hybrid DFT (HSE06) gives an O vacancy near the interface of amorphous HfO2 on amorphous InGa3Zn2O8 (0.9 Å into the amorphous HfO2 from interface 2, at a site bonded to 2 Hf + 1 Zn) (remark: one site in one model; this method missed its lab check) an isotropic Zn-67 hyperfine coupling constant of the atom with the largest spin density, charge state +1 of 502.3 MHz.
hybrid DFT (HSE06) predicts that a vacant O site with 2 additional H near the a-SiO₂/a-InGaZnO₄ interface (model #2) (1.2 angstroms inside the InGaZnO₄ (amorphous) from interface 1) (remark: one site in one model; the passivant doesn't stay bonded at the defect; this method missed its lab check) has an isotropic Zn-67 hyperfine coupling constant of the atom with the largest spin density, charge state +3 of 435.5 MHz.